[r²SCAN] C substituting for Si at the coincidence interface of Pnma NiSi(010) with Ta-terminated WC-type TaN(0001), one solute atom per 1.42 nm², matched at 5:19 surface cells, rotated by 7.4°, TaN strained by 3.5% and -3% (remark: not checked against measurements; an idealized interface, with no sites tried inside the TaN; the solute relaxes over 1 Å off that site): min E_seg vs. substitutional solute in bulk NiSi (E_seg < 0: segregation favored) = -2.55 eV
[RPBE] P substituting for Ni at the (111) twin boundary in MnP-type NiSi, one solute atom per 1.14 nm² (remark: not checked against measurements): min E_seg vs. substitutional solute in bulk NiSi (E_seg < 0: segregation favored) = -1.24 eV